With transition-state theory on RPBE with PBEsol's prefactor, we obtain for a single Mn adatom at an A step (with a square microfacet) of Rh(111) (remark: the same calculation in r2SCAN+rVV10 missed its lab check on barriers) a rate per path of hopping along the step's foot (25 °C) of 640000 s⁻¹, a rate per path of hopping along the step's foot (100 °C) of 1.5e+07 s⁻¹, a rate per path of hopping along the step's foot (250 °C) of 5.6e+08 s⁻¹ and a rate per path of hopping along the step's foot (400 °C) of 4.1e+09 s⁻¹.
Calculations on one Ni adatom at the triangular-microfaceted B step of the Mg(0001) surface with transition-state theory on PBEsol with r2SCAN+rVV10's prefactor (remark: the same calculation in r2SCAN+rVV10 missed its lab check on barriers; the adatom is metastable, as it's lower once it enters or rearranges the surface) yield a rate per path of hopping along the step's foot (25 °C) of 1.2e+07 s⁻¹, a rate per path of hopping along the step's foot (100 °C) of 1.4e+08 s⁻¹, a rate per path of hopping along the step's foot (250 °C) of 2.4e+09 s⁻¹ and a rate per path of hopping along the step's foot (400 °C) of 1.1e+10 s⁻¹.
Calculations on a single Zr adatom at a close-packed step of fcc Co(100) with transition-state theory on r2SCAN+rVV10 with RPBE's prefactor (remark: this method missed its lab check on barriers) yield a rate per path of hopping along the step's foot (25 °C) of 3.7e+10 s⁻¹.
With transition-state theory on r2SCAN+rVV10, we obtain for a single Al adatom at a close-packed step of Pt(100) (remark: this method missed its lab check on barriers; the program warned about an electronic state) a rate per path of hopping along the step's foot (25 °C) of 0.30 s⁻¹, a rate per path of hopping along the step's foot (100 °C) of 140 s⁻¹, a rate per path of hopping along the step's foot (250 °C) of 170000 s⁻¹ and a rate per path of hopping along the step's foot (400 °C) of 8.4e+06 s⁻¹.